Task: estimate the r²SCAN result for CdLu₂S₄ thiospinel.
Answer: density 5.78 g/cm³, energy above competing phases -23 meV/atom and cohesive energy 4.97 eV/atom
When it is measured, the density is 5.91 g/cm³ (spinel, X-ray density).

Q: What does r²SCAN give for Sr₃P₁₄ (P2₁/c)?
A: The density is 2.85 g/cm³, the energy above competing phases is 3 meV/atom and the cohesive energy is 3.67 eV/atom.

Task: estimate the r²SCAN result for NiTb₂Si₂ (C2/m).
Answer: density 7.55 g/cm³, energy above competing phases 16 meV/atom and states at Fermi level 0.72 per eV per atom

Task: estimate the r2SCAN+U result for Fe₈CoZn₃O₁₆ (Cm).
Answer: density 5.29 g/cm³ and energy above competing phases 6 meV/atom

Task: estimate the r2SCAN+rVV10 result for Sc2CoCuSn2 (P3m1).
Answer: density 6.69 g/cm³, energy above competing phases 43 meV/atom, cohesive energy 4.60 eV/atom and states at Fermi level 0.49 per eV per atom

Q: What does r2SCAN+U give for Cu₂Zn₃P₄O₁₆ (P1) (no spin)?
A: The density is 4.09 g/cm³.

Q: What does r²SCAN give for W₅Nb₄ (I4/mmm)?
A: The density is 14.28 g/cm³, the energy above competing phases is 19 meV/atom, the cohesive energy is 7.33 eV/atom and the states at Fermi level is 0.52 per eV per atom.

Q: What does r²SCAN give for Ca2MgBi2 (Cmc21)?
A: The density is 5.48 g/cm³, the energy above competing phases is -20 meV/atom and the cohesive energy is 2.99 eV/atom.

Task: estimate the rev-vdW-DF2 result for CsNO3 (Pmmn).
Answer: density 3.74 g/cm³ and energy above competing phases -140 meV/atom
In the lab, CsNO3 (α) shows a density of 3.685 g/cm³ (293 K).

Task: estimate the r2SCAN+rVV10 result for Hg2GeSe4 (I-4).
Answer: density 7.10 g/cm³, energy above competing phases -13 meV/atom and cohesive energy 2.62 eV/atom
In experiments on it, the density is 7.223 g/cm³ (low-temperature tetragonal, 298 K, calculated from lattice parameters, X-ray).

Task: estimate the r2SCAN+rVV10 result for In₄Mg₇La₃ (C2/m).
Answer: density 4.75 g/cm³, energy above competing phases 12 meV/atom, cohesive energy 2.96 eV/atom and states at Fermi level 0.35 per eV per atom

Q: What does r2SCAN+rVV10 give for Sm3WO6Cl3 (P63/m)?
A: The density is 7.26 g/cm³ and the energy above competing phases is -51 meV/atom.

Q: What does r²SCAN give for hexagonal Laves phase Be₂Re?
A: The density is 11.61 g/cm³, the energy above competing phases is -208 meV/atom, the cohesive energy is 5.45 eV/atom and the states at Fermi level is 0.33 per eV per atom.
As measured, it has a density of 11.632 g/cm³ (X-ray density).

Task: estimate the r²SCAN result for NbLaBa₂O₆ (C2/m).
Answer: density 6.18 g/cm³ and cohesive energy 6.44 eV/atom

Task: estimate the r2SCAN+U result for VCrBa₂O₆ (P6₃/mmc).
Answer: density 6.26 g/cm³ and energy above competing phases 114 meV/atom

Task: estimate the r2SCAN+rVV10 result for P (Pm3̄m).
Answer: density 3.58 g/cm³, energy above competing phases 112 meV/atom, cohesive energy 3.44 eV/atom and states at Fermi level 0.29 per eV per atom
In experiments on P (cubic P4, I-43m), the density is 1820 kg/m³ (298 K). In experiments on P (white, I-43m), the cohesive energy is 314.64 kJ/mol (298 K).

Task: estimate the r²SCAN result for Pd₂₁Ge₈ (I4₁/a).
Answer: density 10.76 g/cm³, energy above competing phases -3 meV/atom, cohesive energy 4.51 eV/atom and states at Fermi level 0.28 per eV per atom
In the lab, it shows a density of 10.92 g/cm³ (Pt8Al21 type).

Q: What does r²SCAN give for RuSi₂ (Cmce)?
A: The density is 6.25 g/cm³, the energy above competing phases is -47 meV/atom and the cohesive energy is 5.78 eV/atom.

Q: What does r²SCAN give for V₂SrO₆ (Pnma)?
A: The density is 4.22 g/cm³, the energy above competing phases is -3 meV/atom and the cohesive energy is 5.95 eV/atom.

Task: estimate the r2SCAN+rVV10 result for CrBa₅N₅ (C2/m).
Answer: density 5.00 g/cm³ and cohesive energy 4.52 eV/atom

Q: What does r2SCAN+rVV10 give for In₂BaSb₄ (Pnma)?
A: The density is 6.22 g/cm³, the energy above competing phases is 1 meV/atom and the cohesive energy is 3.17 eV/atom.
Measurements on In2BaSb4 (Pnma) find a density of 6.327 g/cm³ (orthorhombic, calculated from lattice parameters).

Q: What does r²SCAN give for Sr4Ga3Ge (Amm2)?
A: The density is 4.30 g/cm³, the energy above competing phases is 31 meV/atom, the cohesive energy is 3.01 eV/atom and the states at Fermi level is 0.14 per eV per atom.

Task: estimate the r²SCAN result for Pd₂K₃O₄ (Cmcm).
Answer: density 4.12 g/cm³, energy above competing phases -40 meV/atom, cohesive energy 3.62 eV/atom and states at Fermi level 0.32 per eV per atom

Task: estimate the r2SCAN+D4 result for BiY₄Te₃ (R3̄m).
Answer: density 6.65 g/cm³, energy above competing phases 24 meV/atom and states at Fermi level 0.50 per eV per atom

Task: estimate the r²SCAN result for AlZr₄C₃ (P6₃/mmc).
Answer: density 5.81 g/cm³, energy above competing phases 16 meV/atom, cohesive energy 7.04 eV/atom and states at Fermi level 0.18 per eV per atom

Q: What does r²SCAN give for Ir₅Mn₃ (Cmmm)?
A: The density is 16.97 g/cm³, the energy above competing phases is 37 meV/atom, the cohesive energy is 5.99 eV/atom and the states at Fermi level is 0.77 per eV per atom.

Task: estimate the vdW-DF-cx result for MoHfGe (Pnma).
Answer: density 11.44 g/cm³, energy above competing phases -36 meV/atom and states at Fermi level 0.42 per eV per atom

Q: What does r²SCAN give for InHg₂CuS₄ (Pmn2₁)?
A: The density is 6.24 g/cm³, the energy above competing phases is 15 meV/atom and the cohesive energy is 2.80 eV/atom.

Task: estimate the r²SCAN result for stannite ZnAg₂SiS₄.
Answer: density 4.37 g/cm³, energy above competing phases 34 meV/atom and cohesive energy 3.54 eV/atom
In the lab, ZnAg2SiS4 (monoclinic, Pc) shows a density of 4.366 g/cm³ (calculated from X-ray cell).

Q: What does r²SCAN give for Al₄La (I4/mmm)?
A: The density is 3.86 g/cm³, the energy above competing phases is 5 meV/atom, the cohesive energy is 4.04 eV/atom and the states at Fermi level is 0.50 per eV per atom.
As measured, Al4La (I4/mmm) has a density of 4.08 g/cm³ (tetragonal, X-ray density).

Q: What does r2SCAN+rVV10 give for BaTe₃ (P4̄2₁m)?
A: The density is 6.16 g/cm³, the energy above competing phases is -10 meV/atom and the cohesive energy is 3.52 eV/atom.

Q: What does r2SCAN+U give for VZrKF₇ (Pnna)?
A: The density is 3.72 g/cm³ and the energy above competing phases is 7 meV/atom.